Computed values

We ran HSE06 hybrid DFT on TiTaAgAl [Pmmm] and found that its heat of formation is -0.05 eV/atom.